DFT results

Compound & Symmetry & System & Theory & Remark & Result \\
\hline
F-43m InAs host with carbon incorporated at 1.56% of the arsenic lattice positions (2.8×10²⁰ cm⁻³) & - & neutral dopant repeated periodically, cell clamped at the dopant-free r2SCAN+rVV10 lattice, SO coupling ignored & TASK on r2SCAN geometries & not checked against measurements & shift of the valence band edge on doping (aligned at the host's cores) 0.017 eV; spectral weight kept by the valence band edge 99 %; share of the valence band edge on C 1.2 %; shift of the conduction band edge on doping (aligned at the host's cores) -0.038 eV; spectral weight kept by the conduction band edge 98 %; share of the conduction band edge on C 1.4 % \\
a-GaZnO (Ga:Zn = 1:1) & - & O atom (bonded to 2 Ga and 2 Zn at 1.85 to 2.11 Å), quenched sample no. 2, free of defects & r2SCAN meta-GGA & such values missed their lab check; a learned potential made the glass & quadrupole coupling C_Q of ¹⁷O 1.86 MHz; field-gradient asymmetry η 0.34 \\
Si–Cl bond cleavage in SiH3-Cl via acid hydrolysis with H3O⁺ in water & - & with 3 extra explicit water molecules and 1 M etchant, via an associative route & ωB97M-V/C-PCM//B3LYP-D4 & this method missed its lab check; the change with temperature is unreliable; probably too high, as the hydronium must stay beside the bond & log10 of the Eyring rate per bond in s⁻¹ (80 °C, 1 mol/L of etchant) 0.4; log10 of the Eyring rate per bond in s⁻¹ (160 °C, 1 mol/L of etchant) 1.1 \\
porous OSG (SiCOH) with CH3/Si = 2/3 (Si27C18O45H54 cell) & - & reaction Si-CH3 + HCl → Si-Cl + CH4 of one molecule with one Si-CH3 bond, for one 1.84 Å Si–C bond selected for low product energy, attacked Si coordinated by 3 O and 1 C, leaving C by 3 H and 1 Si, at 110°, 111° and 111° to the breaking bond & r2SCAN+rVV10 & barely checked against measurements; the glass is a bond-switching model; probably about 0.2 eV too low, to judge by coupled cluster on molecules & transition-state energy (relative to the free gas and the empty glass) 1.61 eV; activation barrier (from the molecule's lowest state beside the bond) 2.02 eV \\
gaseous SnF3Br & - & name: bromotrifluorotin & ωB97X-D3(BJ) & - & Sn-F distance (center to ligand) 1.886 Å; Sn-Br distance 2.389 Å; Br-Sn-F angle 112 degrees; F-Sn-F angle 107 degrees \\
O-covered Ir(111) (0.25 ML, fcc sites, 2×2) & - & Cl atom (in ClSi; bonded to Si) of reacted SiH3Cl (split into ClSi (on Ir and O), 2 × H (on Ir) and OH (with O from the slab, with no bond to the surface)), θ = 0.98 nm⁻² & RPBE ΔSCF on r2SCAN+rVV10 geometries & not checked against measurements; other products may be lower & core-level Cl 2p3/2 binding-energy shift (relative to Cl bonded to Si in gaseous SiH3Cl, after adding the adsorbate-free surface's work function) -1.95 eV \\
the reaction cyclo[CH(SiCl2)CHCHCHCH]* → (Cp)* + SiCl2* on Co/Si-terminated CoSi2(110) & - & - & harmonic transition-state theory on r2SCAN+rVV10//rev-vdW-DF2 & the same calculation in rev-vdW-DF2 missed its lab check on barriers; the saddle has no imaginary mode on a rigid slab & log10 of the forward rate constant in s⁻¹ (200 °C) 3.6; log10 of the forward rate constant in s⁻¹ (300 °C) 5.1; log10 of the forward rate constant in s⁻¹ (400 °C) 6.2; log10 of the backward rate constant in s⁻¹ (300 °C, per site at unit coverages) 7.7 \\
H_i near the SiO2/GaN interface, both polar faces of GaN & - & SiO2 on N-face GaN(000-1), interface 2, 4.8 Å deep in the GaN, 1 N neighbours for q = +1, 3 Ga for q = -1 & HISS & one site in one model; a metastable level in HSE06; the same calculation in HSE06 missed its lab check & transition level above valence band of GaN (0/-1) 2.24 eV \\
gas-phase H⁺ formation via e⁻ + CHF=CF → H⁺ + C2F2 + 2e⁻ & - & parent molecule: 1,2-difluorovinyl radical & B2GP-PLYP-D3(BJ)//ωB97X-D3(BJ) & not checked against measurements & thermochemical threshold energy at 0 K 16.21 eV \\
isolated system of one neutral sodium atom and one neutral arsenic atom & - & lowest-energy state found, separate α and β spatial orbitals & scalar-relativistic ωB97M-V & unlike r2SCAN's & net number of unpaired spins (1.6 Å apart) 0.00 \\
isolated system of one neutral phosphorus atom and one neutral molybdenum atom & - & b = 0 trajectory on the lowest electronic state found, as a function of relative translational energy & scalar-relativistic PBE0 & not checked against measurements & distance of closest approach (at 1000 eV) 0.529 Å; distance of closest approach (at 3000 eV) 0.358 Å \\
gas-phase reaction TeH(SMe) → TeH + SMe & - & - & PBE0-D3(BJ) & not checked against measurements; spin-orbit coupling is treated only roughly & bond dissociation enthalpy at 298 K 204.8 kJ/mol; reaction entropy at 298 K and 1 bar 133 J/(mol K) \\
cubic NiAl & No. 221 & antisite aluminum on the nickel sublattice (Al_{Ni}) & r2SCAN meta-GGA & - & relaxation volume (216-site supercell) 6.7 Å³; distance from the defect atom to the nearest Al atom 2.60 Å; Bader charge of the Al defect atom 0.03 e \\
bare (010) face of beta-phase Ga2O3 & - & reaction Ga* + 3 HCOOH(g) → Ga vacancy holding 3 H + Ga(HCOO)3(g) at a top Ga atom (originally bonded to 3 O), cell area 1.37 nm² & RPBE//r2SCAN+rVV10 & r2SCAN+rVV10 missed its lab check on which materials etch; the surface is metastable, as it has a lower form & overall reaction energy per atom removed -2.97 eV \\
defect of charge +2 consisting of holes self-trapped as a peroxide in a loosely packed amorphous InGaZnO4 network of density 4.75 g/cm³ & - & on atoms within a few Å of an O site at the VBM, initially bonded to Zn (1.91 Å), Zn (1.98 Å) and In (2.06 Å) & HISS & a learned potential made the glass; not checked against measurements, and a related check on crystals missed; a single hole may be bound too weakly; one site in one model & effective correlation energy U 0.28 eV \\
Ca and Ti co-doped wurtzite Al0.67Sc0.33N (4.17% and 4.17% of cation sites, respectively) & - & unstressed, disorder represented by a single Al28Sc16Ti2Ca2N48 quasirandom cell & r2SCAN+rVV10 & - & mean Bader charge of Al 2.49 e; mean Bader charge of Sc 1.88 e; mean Bader charge of Ti 2.03 e; mean Bader charge of Ca 1.42 e; mean Bader charge of N -2.22 e \\
bimolecular gas-phase addition step H2O + WOF4 → W(OH)2F4 & - & - & r2SCAN-D4//ωB97X-D3(BJ) & not checked against measurements & reaction enthalpy at 298 K -33.9 kJ/mol \\
isolated system of one neutral selenium atom and one neutral yttrium atom & - & pair energy minus the sum of the isolated-atom energies, lowest state found & scalar-relativistic MP2 & not checked against measurements & interaction energy (1.8 Å apart) 2.350 eV; interaction energy (2 Å apart) -2.505 eV; interaction energy (2.2 Å apart) -4.463 eV \\
TiCl4 + (CH3)2NNH2 → Ti(CH3N(CH3)NH)Cl3 + HCl (protonolysis, gas phase) & - & - & transition-state theory with Eckart tunneling on PBE0-D3(BJ)//ωB97X-D3(BJ) & the same calculation in ωB97M-V missed its lab check on rates & log10 of the rate constant in cm³ molecule⁻¹ s⁻¹ (100 °C, high-pressure limit) -15.5; log10 of the rate constant in cm³ molecule⁻¹ s⁻¹ (200 °C, high-pressure limit) -15.3; log10 of the rate constant in cm³ molecule⁻¹ s⁻¹ (300 °C, high-pressure limit) -15.2; log10 of the rate constant in cm³ molecule⁻¹ s⁻¹ (400 °C, high-pressure limit) -15.1 \\
transition state of the gas-phase ligand metathesis of MoF6 with AlH(CH3)2 yielding MoHF5 and Al(CH3)2F & - & singlet PES, step 2/2 & ωB97X-D3(BJ) & - & Al-F distance (bond that the reaction forms) 1.74 Å; Al-F Mayer bond order (bond that the reaction forms) 0.73 \\
gas-phase reaction SbEt → Sb + Et & - & - & PBE0-D3(BJ) & - & bond dissociation enthalpy at 298 K 190.4 kJ/mol; reaction entropy at 298 K and 1 bar 129 J/(mol K) \\
gas-phase electron-impact dissociative ionization SiFClBr2 + e⁻ → Cl⁺ + SiFBr2 + 2e⁻ & - & - & r2SCAN-D4//ωB97X-D3(BJ) & not checked against measurements & thermochemical threshold energy at 0 K 17.58 eV \\
cubic Au3Cd & No. 221 & - & r2SCAN meta-GGA & not checked against measurements & electron-phonon coupling constant λ 0.370; transport electron-phonon coupling constant λ_tr 0.408; logarithmic average phonon energy ω_log 7.12 meV \\
a-InGaO (In:Ga = 1:5) & - & Ga atom (bonded to 6 O; 3.63 Å from the defect) at an O vacancy (charge 0; the missing O was bonded to 1 In and 3 Ga; nearest metals Ga at 1.3 Å, In at 2.2 Å, Ga at 2.4 Å, Ga at 3.0 Å and In at 3.5 Å) & r2SCAN meta-GGA & not checked against measurements; a learned potential made the glass; with the core hole its sign may differ & initial-state Ga 1s binding-energy shift (relative to its element's mean in the defect-free film) -0.61 eV; initial-state Ga 1s binding-energy shift (relative to the same atom without the defect) -0.21 eV \\
bare monoclinic WO3(001) & - & ordered monolayer of the carboxylic acid C7H6O2 (R-COOH → RCOO* + H*, R = phenyl, H* on a surface anion) & optB88-vdW on rev-vdW-DF2 geometries & this kind of calculation missed its lab check; at one density or more, protons moved, so the layer isn't quite the equation's product & packing density with the lowest energy per molecule (out of 1.84 and 3.69) 3.69 molecules/nm² \\
a Ga dangling bond (backed by two As and one O) near the interface of Al2O3 on cation-terminated In0.5Ga0.5As(001) & - & 0.3 Å into the In0.5Ga0.5As from interface 2, the lower cation-terminated (001) face of In0.5Ga0.5As against Al2O3, Fermi level at the VBM of In0.5Ga0.5As, against H2 molecules & r2SCAN meta-GGA & one site in one model; its depth differs with its charge; not checked against measurements & formation energy from the H-passivated site (charge -1) 1.37 eV \\
clean Cu(111) & - & reaction RuCp2 → C10H9Ru* + H* (by C-H scission; RuCp2 = bis(cyclopentadienyl)ruthenium) at a full inhibitor layer of acetylacetone (enol) (bound by Hacac → C5H7O2* + ½ H2; 2.7 per nm²), less one molecule per cell,, supercell area of 1.48 nm² & r2SCAN+rVV10 & the inhibitors move aside, over an unknown barrier & Bader charge of the reacting Cu atom at the transition state 0.18 e; Bader charge of the reacting C atom at the transition state -0.28 e; Bader charge of the reacting H atom at the transition state -0.07 e \\
amorphous HfO2 with 6.7 OH per nm² & - & tetrakis(dimethylamido)hafnium adsorbed on a full inhibitor layer of (dimethylamino)trimethylsilane (bound by SiMe3(NMe2) + H* → SiC3H9* + C2H7N; 2.5 per nm²), 1.19 nm² cell, gas at 10 Pa & transition-state theory on ωB97M-V//r2SCAN+rVV10 & not checked against measurements; one patch of a glass that a learned potential made; with estimated vibrations & log10 of the equilibrium fractional coverage by the intact molecule, ignoring reactions (250 °C) -5.5 \\
a shorted capacitor of wurtzite AlN (0001) between B-ended TiB2(0001) electrodes & - & 8 cation planes thick, AlB2-type TiB2 strained to fit the film, abrupt single-domain model & PBEsol on r2SCAN+rVV10 geometries & the same calculation in HSE06 missed its lab check & electron barrier (interface that the polarization points away from) 1.62 eV; electron barrier (interface that the polarization points toward) 2.81 eV; hole barrier (interface that the polarization points away from) 2.63 eV; hole barrier (interface that the polarization points toward) 1.44 eV \\
RhCl2/RhAl(110) with mixed Al/Rh termination & - & - & rev-vdW-DF2 & this method missed its lab check & formation energy (against Rh(s), HCl(g) and H2(g)) -1.64 eV \\
the gas-phase dissociative ionization e⁻ + IrClBr2 → IrClBr + Br⁺ + 2 e⁻ & - & - & B2GP-PLYP-D3(BJ)//ωB97X-D3(BJ) & not checked against measurements & thermochemical threshold energy at 0 K 13.81 eV \\
the intermediate in the aqueous cleavage of the Si-N bond of Si(CH2SiH3)(OH)2-NHSiH3 (a cluster model of SiCN) by HF2⁻ & - & 3 further explicit waters, etchant at 1 mol/L, associative path; at this point: adduct & B3LYP-D4/C-PCM & - & Si-N distance (bond to the leaving group) 2.015 Å; Si-F distance (new bond) 1.723 Å; angle between the new bond and the bond to the leaving group 174 degrees \\